DFT results

formula & space group & system & theory & remark & result \\
\hline
Na2CaP2O7 & P-1 & - & r2SCAN+U ΔSCF, scaled to measurement & - & estimated lowest 4f→5d absorption energy of Ce³⁺ 4.00 eV \\
lead bismuth selenide (Pb$_3$Bi$_2$Se$_6$) & R$\bar{3}$m & - & vdW-DF-cx & - & mean atomic volume 28.5 Å^3/atom \\
stannite Cu2HgSnSe4 & I-42m & (102) surface, slab: large & DFT (r2SCAN) & - & adsorption energy E$_{ads}$ of H at the r2SCAN level -0.262 eV \\
intermetallic CaPdCu & Imma & (011) face & DFT (r2SCAN) & - & work function φ 2.91 eV \\
titanium molybdenum carbide (Ti$_3$MoC$_3$) & Cmcm & interstitial helium atom & DFT (r2SCAN) & - & binding energy E$_b$ of one inserted He atom -3.02 eV; ΔV$_{rel}$(He_i) 4.4 Å^3; M$_{tot}$(host cell + one He atom) − M$_{tot}$(host cell) 0.00 μ_B \\
Y$_2$Se$_2$S & Immm & - & hybrid DFT (HSE06) & - & calculated VBM–CBM gap 1.85 eV \\
titanium technetium silicide (Ti$_2$TcSi$_6$) & C222 & - & DFT (r2SCAN) & - & density 4.96 g/cm^3; energy relative to competing phases 27 meV per atom; cohesive energy E$_c$ 5.36 eV/atom; DOS at E$_F$ 0.34 per eV per atom \\
mercury beryllium telluride (Hg$_2$BeTe$_3$) & Imm2 & - & hybrid DFT (HSE06) & - & calculated VBM–CBM gap 0.99 eV \\
intermetallic Zr$_4$TaAl$_3$ & I4/mcm & - & DFT (r2SCAN) & - & mean atomic volume 19.9 Å^3/atom \\
nickel vanadium telluride (NiVTe$_2$) & Pmna & - & r2SCAN+rVV10 & another defect is cheaper & energy cost of the most favourable interchange of two atoms of different species 1.47 eV \\
CuGa5Te8 & C2 & - & r2SCAN+rVV10 & - & ΔE$_f$ -0.37 eV/atom \\
intermetallic Fe$_3$Co & P4/mmm & - & DFT (r2SCAN) & - & mean formation energy of a set of vacancies 2.07 eV \\
Sr$_3$Sb$_2$Te$_2$S$_4$ & R$\bar{3}$m & - & r2SCAN+rVV10 & - & rigidity modulus 24 GPa; Young's modulus 60 GPa \\
magnesium scandium chromium sulfide (MgScCrS$_4$) & Imma & neutral chromium vacancy & DFT (r2SCAN) & - & vacancy-induced Δμ$_{tot}$ 5.75 μ_B \\
kyanite (Al$_2$SiO$_5$) & - & interstitial arsenic atom & the study of a defect (r2SCAN, against HSE06's band edges) & - & defect formation energy E$_f$ (E$_F$ at midgap, most favorable chemical potentials) 8.81 eV; formation energy of the interstitial with the Fermi level at midgap, referenced to the pure element 8.81 eV \\
Li2BaAs & P4/nmm & (100) surface & r2SCAN+rVV10 & - & work function φ 2.28 eV \\